A substitutional P impurity at the S site (P_S) (site 2 of 2) in ordered MoSSe0.5Te0.5 in R3m, #160 (P doping level: 12.5%) was studied in r2SCAN+rVV10+SOC, where its calculated electronic gap between occupied and empty levels equals 0.000 eV.
Within GFN1-xTB (tight binding), SnGe11 in P31m, #157 is found to have a calculated electronic gap between occupied and empty levels of 0.000 eV.
A substitutional P impurity at the O site (P_O) (4-fold site) in orthorhombic lanthanum indate (1-in-24 replacement) was studied in r²SCAN, where its calculated electronic gap between occupied and empty levels equals 1.001 eV.
FeNaSO4F in P-1, #2 was studied in HISS, where its calculated electronic gap between occupied and empty levels equals 5.984 eV and its largest atomic spin magnetic moment equals 3.552 μ_B.
Within BEEF-vdW, a neutral missing In atom (v_In) (next to 1 N) in In5NAs4 in I-4, #82 (supercell of 30 atoms) is found to have a calculated electronic gap between occupied and empty levels of 0.000 eV.
A substitutional Sn impurity at the Sb site (Sn_Sb) (site 1 of 4) in ordered GeSb2Se1.5Te2.5 in R3m, #160 (Sn doping level: 8.33%) was studied in TASK, where its calculated electronic gap between occupied and empty levels equals 0.000 eV.
A neutral missing Ge atom (v_Ge) (next to 1 Ge, 2 Si and 1 Sn) in ordered Si0.5Ge0.4Sn0.1 in Cm, #8 (supercell of 30 atoms) was studied in HSE06, where its calculated electronic gap between occupied and empty levels equals 0.000 eV.
A neutral P-on-In antisite (site 2 of 2) in In3AlP2As2 in C2 (32-atom cell) was studied in HSE06, where its calculated electronic gap between occupied and empty levels equals 0.000 eV and its largest atomic spin magnetic moment equals 0.000 μ_B.
InCdSbS in R3m, #160 was studied in HSE06, where its calculated electronic gap between occupied and empty levels equals 0.185 eV.
A neutral In-on-Sb antisite (In_Sb) (site 7 of 7) in Ga6InSb7 in P1, #1 (supercell of 28 atoms) was studied in PBEsol, where its calculated electronic gap between occupied and empty levels equals 0.000 eV.
A substitutional Ga impurity at the Cu site (Ga_Cu) (site 1 of 2) in kesterite copper zinc germanium sulfide (1-in-8 replacement) was studied in optB88-vdW, where its calculated electronic gap between occupied and empty levels equals 0.000 eV.
The neutral K self-interstitial (K_i) in Mn3K2S4 in P2/c, #13 (supercell of 36 atoms) was studied in PBEsol (remark: not the ground state), where its calculated electronic gap between occupied and empty levels equals 0.000 eV.